Simulation summary

an isolated neutral Ba–Ba atom pair (lowest electronic state found, spin-unrestricted) was studied in scalar-relativistic LDA (remark: unlike r2SCAN's), where its net number of unpaired spins (1.4 Å apart) equals 4, its net number of unpaired spins (1.5 Å apart) equals 2 and its net number of unpaired spins (1.6 Å apart) equals 2.

an isolated pair of neutral Ru and Te atoms (lowest electronic state found, spin-unrestricted) was studied in scalar-relativistic r2SCAN, where its net number of unpaired spins (0.8 Å apart) equals 2, its net number of unpaired spins (0.9 Å apart) equals 2, its net number of unpaired spins (1 Å apart) equals 2, its net number of unpaired spins (1.1 Å apart) equals 2, its net number of unpaired spins (1.2 Å apart) equals 2 and its net number of unpaired spins (1.3 Å apart) equals 2.

an isolated system of one neutral oxygen atom and one neutral titanium atom (lowest electronic state found, spin-unrestricted) was studied in scalar-relativistic r2SCAN, where its net number of unpaired spins (0.125 Å apart) equals 0.00, its net number of unpaired spins (0.15 Å apart) equals 0.00, its net number of unpaired spins (0.2 Å apart) equals 0.00, its net number of unpaired spins (0.25 Å apart) equals 0.00, its net number of unpaired spins (0.3 Å apart) equals 0.00 and its net number of unpaired spins (0.35 Å apart) equals 0.00.

an isolated system of one neutral beryllium atom and one neutral cadmium atom (lowest electronic state found, spin-unrestricted) was studied in scalar-relativistic r2SCAN, where its net number of unpaired spins (0.125 Å apart) equals 2, its net number of unpaired spins (0.15 Å apart) equals 2, its net number of unpaired spins (0.2 Å apart) equals 2, its net number of unpaired spins (0.25 Å apart) equals 2, its net number of unpaired spins (0.3 Å apart) equals 2 and its net number of unpaired spins (0.35 Å apart) equals 2.

Within scalar-relativistic Hartree-Fock, an isolated system of one neutral cobalt atom and one neutral thallium atom (lowest electronic state found, spin-unrestricted) (remark: unlike r2SCAN's) is found to have a net number of unpaired spins (1.6 Å apart) of 4 and a net number of unpaired spins (1.8 Å apart) of 6.

an isolated system of one neutral sulfur atom and one neutral chromium atom (lowest electronic state found, spin-unrestricted) was studied in scalar-relativistic Hartree-Fock (remark: unlike r2SCAN's), where its net number of unpaired spins (0.4 Å apart) equals 0.00, its net number of unpaired spins (1 Å apart) equals 6, its net number of unpaired spins (1.1 Å apart) equals 6, its net number of unpaired spins (1.2 Å apart) equals 6 and its net number of unpaired spins (1.3 Å apart) equals 4.

an isolated system of one neutral boron atom and one neutral scandium atom (lowest electronic state found, spin-unrestricted) was studied in scalar-relativistic r2SCAN, where its net number of unpaired spins (0.1 Å apart) equals 2, its net number of unpaired spins (0.125 Å apart) equals 2, its net number of unpaired spins (0.15 Å apart) equals 2, its net number of unpaired spins (0.2 Å apart) equals 2, its net number of unpaired spins (0.25 Å apart) equals 0.00 and its net number of unpaired spins (0.3 Å apart) equals 0.00.

Within scalar-relativistic r2SCAN, an isolated system of one neutral hydrogen atom and one neutral gold atom (lowest electronic state found, spin-unrestricted) is found to have a net number of unpaired spins (1.3 Å apart) of 0.00.

an isolated system of one neutral vanadium atom and one neutral indium atom (lowest electronic state found, spin-unrestricted) was studied in scalar-relativistic PBE0 (remark: unlike r2SCAN's), where its net number of unpaired spins (0.45 Å apart) equals 0.00, its net number of unpaired spins (1.1 Å apart) equals 2, its net number of unpaired spins (1.2 Å apart) equals 2, its net number of unpaired spins (1.3 Å apart) equals 2 and its net number of unpaired spins (1.6 Å apart) equals 6.

Within scalar-relativistic r2SCAN, an isolated system of one neutral bromine atom and one neutral gold atom (lowest electronic state found, spin-unrestricted) is found to have a net number of unpaired spins (0.4 Å apart) of 2, a net number of unpaired spins (0.45 Å apart) of 0.00, a net number of unpaired spins (0.5 Å apart) of 0.00, a net number of unpaired spins (0.8 Å apart) of 0.00, a net number of unpaired spins (0.9 Å apart) of 0.00 and a net number of unpaired spins (1 Å apart) of 0.00.

an isolated system of one neutral boron atom and one neutral vanadium atom (lowest electronic state found, spin-unrestricted) was studied in scalar-relativistic r2SCAN (remark: spin-contaminated, so the true ground state's may differ), where its net number of unpaired spins (0.4 Å apart) equals 0.00, its net number of unpaired spins (0.45 Å apart) equals 0.00, its net number of unpaired spins (0.5 Å apart) equals 0.00, its net number of unpaired spins (0.6 Å apart) equals 0.00, its net number of unpaired spins (0.7 Å apart) equals 0.00 and its net number of unpaired spins (0.8 Å apart) equals 0.00.

Within scalar-relativistic PBE0, an isolated system of one neutral phosphorus atom and one neutral barium atom (lowest electronic state found, spin-unrestricted) (remark: unlike r2SCAN's) is found to have a net number of unpaired spins (0.25 Å apart) of 5 and a net number of unpaired spins (1 Å apart) of 1.

an isolated system of one neutral chlorine atom and one neutral iron atom (lowest electronic state found, spin-unrestricted) was studied in scalar-relativistic Hartree-Fock (remark: unlike r2SCAN's), where its net number of unpaired spins (1.5 Å apart) equals 5, its net number of unpaired spins (1.6 Å apart) equals 5 and its net number of unpaired spins (1.8 Å apart) equals 5.

Within scalar-relativistic LDA, an isolated system of one neutral cobalt atom and one neutral cadmium atom (lowest electronic state found, spin-unrestricted) (remark: unlike r2SCAN's) is found to have a net number of unpaired spins (0.45 Å apart) of 1 and a net number of unpaired spins (1.1 Å apart) of 1.

Within scalar-relativistic r2SCAN, an isolated system of one neutral zinc atom and one neutral arsenic atom (lowest electronic state found, spin-unrestricted) is found to have a net number of unpaired spins (0.6 Å apart) of 1, a net number of unpaired spins (0.7 Å apart) of 1, a net number of unpaired spins (0.8 Å apart) of 1, a net number of unpaired spins (0.9 Å apart) of 1, a net number of unpaired spins (1 Å apart) of 1 and a net number of unpaired spins (1.1 Å apart) of 1.

Within scalar-relativistic ωB97M-V, an isolated system of one neutral nitrogen atom and one neutral calcium atom (lowest electronic state found, spin-unrestricted) (remark: unlike r2SCAN's) is found to have a net number of unpaired spins (0.15 Å apart) of 1, a net number of unpaired spins (0.2 Å apart) of 1 and a net number of unpaired spins (0.25 Å apart) of 1.

Within scalar-relativistic r2SCAN, an isolated pair of neutral C and Pb atoms (lowest electronic state found, spin-unrestricted) is found to have a net number of unpaired spins (1.1 Å apart) of 0.00, a net number of unpaired spins (1.2 Å apart) of 0.00, a net number of unpaired spins (1.3 Å apart) of 0.00, a net number of unpaired spins (1.4 Å apart) of 0.00, a net number of unpaired spins (1.5 Å apart) of 0.00 and a net number of unpaired spins (1.6 Å apart) of 0.00.

Within scalar-relativistic Hartree-Fock, an isolated system of one neutral lithium atom and one neutral scandium atom (lowest electronic state found, spin-unrestricted) (remark: unlike r2SCAN's) is found to have a net number of unpaired spins (0.1 Å apart) of 6.

an isolated system of one neutral hydrogen atom and one neutral chromium atom (lowest electronic state found, spin-unrestricted) was studied in scalar-relativistic r2SCAN, where its net number of unpaired spins (1.2 Å apart) equals 5 and its net number of unpaired spins (1.3 Å apart) equals 5.

Within scalar-relativistic ωB97M-V, an isolated system of one neutral arsenic atom and one neutral iodine atom (lowest electronic state found, spin-unrestricted) (remark: unlike r2SCAN's) is found to have a net number of unpaired spins (0.35 Å apart) of 2, a net number of unpaired spins (0.4 Å apart) of 2 and a net number of unpaired spins (0.6 Å apart) of 2.

an isolated system of one neutral phosphorus atom and one neutral tungsten atom (lowest electronic state found, spin-unrestricted) was studied in scalar-relativistic PBE0 (remark: unlike r2SCAN's), where its net number of unpaired spins (1.2 Å apart) equals 3 and its net number of unpaired spins (1.3 Å apart) equals 3.

an isolated system of one neutral boron atom and one neutral nitrogen atom (lowest electronic state found, spin-unrestricted) was studied in scalar-relativistic r2SCAN, where its net number of unpaired spins (0.05 Å apart) equals 0.00, its net number of unpaired spins (0.125 Å apart) equals 2, its net number of unpaired spins (0.2 Å apart) equals 0.00, its net number of unpaired spins (0.25 Å apart) equals 0.00, its net number of unpaired spins (0.3 Å apart) equals 0.00 and its net number of unpaired spins (0.35 Å apart) equals 0.00.

Within scalar-relativistic r2SCAN, an isolated system of one neutral cesium atom and one neutral lanthanum atom (lowest electronic state found, spin-unrestricted) (remark: spin-contaminated, so the true ground state's may differ) is found to have a net number of unpaired spins (2.2 Å apart) of 2, a net number of unpaired spins (2.4 Å apart) of 2, a net number of unpaired spins (2.6 Å apart) of 2 and a net number of unpaired spins (3.25 Å apart) of 2.

Within scalar-relativistic r2SCAN, an isolated system of one neutral ruthenium atom and one neutral thallium atom (lowest electronic state found, spin-unrestricted) is found to have a net number of unpaired spins (0.4 Å apart) of 3, a net number of unpaired spins (0.45 Å apart) of 3, a net number of unpaired spins (0.5 Å apart) of 1, a net number of unpaired spins (0.6 Å apart) of 1, a net number of unpaired spins (0.7 Å apart) of 1 and a net number of unpaired spins (0.8 Å apart) of 1.

an isolated pair of neutral P and Cr atoms (lowest electronic state found, spin-unrestricted) was studied in scalar-relativistic r2SCAN, where its net number of unpaired spins (1.3 Å apart) equals 3, its net number of unpaired spins (1.4 Å apart) equals 3, its net number of unpaired spins (1.5 Å apart) equals 3 and its net number of unpaired spins (1.6 Å apart) equals 3.

Within scalar-relativistic r2SCAN, an isolated system of one neutral lanthanum atom and one neutral mercury atom (lowest electronic state found, spin-unrestricted) (remark: spin-contaminated, so the true ground state's may differ) is found to have a net number of unpaired spins (1 Å apart) of 1.

an isolated pair of neutral P and Os atoms (lowest electronic state found, spin-unrestricted) was studied in scalar-relativistic Hartree-Fock (remark: unlike r2SCAN's), where its net number of unpaired spins (0.25 Å apart) equals 3, its net number of unpaired spins (0.4 Å apart) equals 3, its net number of unpaired spins (0.45 Å apart) equals 3, its net number of unpaired spins (0.5 Å apart) equals 3, its net number of unpaired spins (0.9 Å apart) equals 3 and its net number of unpaired spins (2 Å apart) equals 5.

Within scalar-relativistic LDA, an isolated system of one neutral scandium atom and one neutral hafnium atom (lowest electronic state found, spin-unrestricted) (remark: unlike r2SCAN's) is found to have a net number of unpaired spins (0.9 Å apart) of 1.

Within scalar-relativistic r2SCAN, an isolated system of one neutral antimony atom and one neutral thallium atom (lowest electronic state found, spin-unrestricted) is found to have a net number of unpaired spins (1 Å apart) of 0.00, a net number of unpaired spins (1.1 Å apart) of 0.00, a net number of unpaired spins (1.2 Å apart) of 0.00, a net number of unpaired spins (1.3 Å apart) of 0.00, a net number of unpaired spins (1.4 Å apart) of 0.00 and a net number of unpaired spins (1.5 Å apart) of 0.00.

Within scalar-relativistic LDA, an isolated system of one neutral tungsten atom and one neutral gold atom (lowest electronic state found, spin-unrestricted) (remark: unlike r2SCAN's) is found to have a net number of unpaired spins (1.4 Å apart) of 3, a net number of unpaired spins (1.5 Å apart) of 3 and a net number of unpaired spins (1.6 Å apart) of 3.

Within scalar-relativistic ωB97M-V, an isolated pair of neutral Zr atoms (lowest electronic state found, spin-unrestricted) (remark: unlike r2SCAN's) is found to have a net number of unpaired spins (0.3 Å apart) of 2, a net number of unpaired spins (0.4 Å apart) of 0.00, a net number of unpaired spins (1.3 Å apart) of 2, a net number of unpaired spins (1.4 Å apart) of 2, a net number of unpaired spins (1.5 Å apart) of 2 and a net number of unpaired spins (1.6 Å apart) of 2.

Within scalar-relativistic LDA, a neutral gas-phase Zr atom (lowest spin-unrestricted state found) is found to have a net number of unpaired spins of 2.